{"formula": "reaction Rh(MeCp)(chd)* → Rh(cyclo[CH2CHCHCHCHCH])(MeCp)* + H* on Rh(211)", "case": "chd: 1,3-cyclohexadiene", "xc": "rev-vdW-DF2", "remark": "DFT didn't follow the whole path", "C-H distance in the transition state (breaking bond) [Å]": 1.11, "magnitude of the transition state's imaginary frequency (rigid slab) [cm-1]": 95, "net Bader charge on the adsorbate in the transition state [e]": -0.06, "zero-point correction to the forward barrier [eV]": -0.02}
{"formula": "Co(0001): cyclo[CH2CH2CH2CH2CH2CH2]* → cyclo[CH2CH2CH2CH2CH2CH]* + H*", "xc": "rev-vdW-DF2", "C-H distance in the transition state (breaking bond) [Å]": 1.67, "magnitude of the transition state's imaginary frequency (rigid slab) [cm-1]": 819, "net Bader charge on the adsorbate in the transition state [e]": -0.21, "zero-point correction to the forward barrier [eV]": -0.15}
{"formula": "H atom transfer from adsorbed CH2CH to the Si-terminated (112) surface of tetragonal MoSi2, leaving C2H2*", "xc": "rev-vdW-DF2", "remark": "the surface itself rearranges", "C-H distance in the transition state (breaking bond) [Å]": 1.40, "magnitude of the transition state's imaginary frequency (rigid slab) [cm-1]": 948, "net Bader charge on the adsorbate in the transition state [e]": -1.50, "zero-point correction to the forward barrier [eV]": -0.18}
{"formula": "surface reaction CH3NC(CH2)O_ads → CH3NC(CH)O_ads + H_ads on single-crystal Ru(10-11)", "xc": "rev-vdW-DF2", "C-H distance in the transition state (breaking bond) [Å]": 1.57, "magnitude of the transition state's imaginary frequency (rigid slab) [cm-1]": 832, "net Bader charge on the adsorbate in the transition state [e]": -0.74, "zero-point correction to the forward barrier [eV]": -0.13}
{"formula": "CH3CH(CH3)NCHCH3(ads) → CH3CH(CH3)NCCH3(ads) + H(ads) on NiSi(111) with mixed Ni/Si termination", "xc": "rev-vdW-DF2", "C-H distance in the transition state (breaking bond) [Å]": 1.49, "magnitude of the transition state's imaginary frequency (rigid slab) [cm-1]": 699, "net Bader charge on the adsorbate in the transition state [e]": -1.38, "zero-point correction to the forward barrier [eV]": -0.16}
{"formula": "dissociation of adsorbed CH2N into HCN* and H* on Si-terminated CoSi2(111)", "xc": "rev-vdW-DF2", "C-H distance in the transition state (breaking bond) [Å]": 1.66, "magnitude of the transition state's imaginary frequency (rigid slab) [cm-1]": 763, "net Bader charge on the adsorbate in the transition state [e]": -1.37, "zero-point correction to the forward barrier [eV]": -0.17}
{"formula": "reaction Mo(CH2CHCH2)Cp(CO)2* → Mo(cyclo[CCHCHCHCH])(CH2CHCH2)(CO)2* + H* on Mo(110) precovered with 11.4 H per nm²", "case": "surface cell area 1.75 nm²", "xc": "rev-vdW-DF2", "C-H distance in the transition state (breaking bond) [Å]": 1.55, "magnitude of the transition state's imaginary frequency (rigid slab) [cm-1]": 749, "net Bader charge on the adsorbate in the transition state [e]": -2.70, "zero-point correction to the forward barrier [eV]": -0.17}
{"formula": "surface reaction CHCHCHCHCCHO_ads → CCHCHCHCCHO_ads + H_ads on single-crystal Ir(211)", "xc": "rev-vdW-DF2", "C-H distance in the transition state (breaking bond) [Å]": 1.41, "magnitude of the transition state's imaginary frequency (rigid slab) [cm-1]": 627, "net Bader charge on the adsorbate in the transition state [e]": -0.65, "zero-point correction to the forward barrier [eV]": -0.12}
{"formula": "surface reaction CH2C_ads → CHC_ads + H_ads on single-crystal W(110)", "xc": "rev-vdW-DF2", "C-H distance in the transition state (breaking bond) [Å]": 1.24, "magnitude of the transition state's imaginary frequency (rigid slab) [cm-1]": 177, "net Bader charge on the adsorbate in the transition state [e]": -1.32, "zero-point correction to the forward barrier [eV]": -0.06}
{"formula": "dissociation of adsorbed (CH3)3CN into CH3C(CH2)(CH3)N* and H* on Al-terminated Al3Ta(110)", "xc": "rev-vdW-DF2", "C-H distance in the transition state (breaking bond) [Å]": 1.55, "magnitude of the transition state's imaginary frequency (rigid slab) [cm-1]": 1328, "net Bader charge on the adsorbate in the transition state [e]": -2.40, "zero-point correction to the forward barrier [eV]": -0.18}
{"formula": "the reaction Ir(cod)* → Ir(cyclo[CH2CH2CHCHCH2CHCHCH])* + H* on Al/Ir-terminated IrAl(110)", "case": "cod: 1,5-cyclooctadiene", "xc": "rev-vdW-DF2", "C-H distance in the transition state (breaking bond) [Å]": 1.72, "magnitude of the transition state's imaginary frequency (rigid slab) [cm-1]": 679, "net Bader charge on the adsorbate in the transition state [e]": -0.67, "zero-point correction to the forward barrier [eV]": -0.22}
{"formula": "dissociation of adsorbed CHOH into COH* and H* on Al-terminated RuAl(100)", "xc": "rev-vdW-DF2", "C-H distance in the transition state (breaking bond) [Å]": 1.92, "magnitude of the transition state's imaginary frequency (rigid slab) [cm-1]": 616, "net Bader charge on the adsorbate in the transition state [e]": -1.90, "zero-point correction to the forward barrier [eV]": -0.14}
{"formula": "CH3CH2CH2(ads) → CH3CHCH2(ads) + H(ads) on NiAl(110) with mixed Al/Ni termination", "xc": "rev-vdW-DF2", "C-H distance in the transition state (breaking bond) [Å]": 1.57, "magnitude of the transition state's imaginary frequency (rigid slab) [cm-1]": 654, "net Bader charge on the adsorbate in the transition state [e]": -0.49, "zero-point correction to the forward barrier [eV]": -0.12}
{"formula": "the reaction cyclo[CH2CH2CH2CH2CHCH]* → cyclo[CH2CH2CH2CHCHCH]* + H* on Al-terminated Al3Ti(110)", "xc": "rev-vdW-DF2", "C-H distance in the transition state (breaking bond) [Å]": 1.52, "magnitude of the transition state's imaginary frequency (rigid slab) [cm-1]": 1121, "net Bader charge on the adsorbate in the transition state [e]": -0.94, "zero-point correction to the forward barrier [eV]": -0.19}
{"formula": "the reaction cyclo[CH2CH2CHCHCH]* → CpH* + H* on Al/Co-terminated CoAl(110)", "xc": "rev-vdW-DF2", "C-H distance in the transition state (breaking bond) [Å]": 1.47, "magnitude of the transition state's imaginary frequency (rigid slab) [cm-1]": 736, "net Bader charge on the adsorbate in the transition state [e]": -0.88, "zero-point correction to the forward barrier [eV]": -0.12}
{"formula": "surface reaction N(CH3)3* → CH3N(CH2)CH3* + H* on the Ni-terminated δ-Ni2Si(100) surface (axes b < a < c)", "xc": "rev-vdW-DF2", "C-H distance in the transition state (breaking bond) [Å]": 1.66, "magnitude of the transition state's imaginary frequency (rigid slab) [cm-1]": 932, "net Bader charge on the adsorbate in the transition state [e]": -0.09, "zero-point correction to the forward barrier [eV]": -0.16}